Calculated properties

## elemental silicon, Se-H pair (Se_Si–H_i), charge 0, spin 1/2, about C3v symmetry, nucleus: H with 1 Si at 1.53 Å, part of the defect, 5.96 Å from the atom with the most spin
HSE06 results
remark: the cell is far too small for this state
weakest principal component of the ¹H hyperfine interaction: 8.87 MHz
¹H A-tensor principal component of second-largest magnitude: 8.87 MHz
¹H A-tensor principal component of greatest magnitude: 9.12 MHz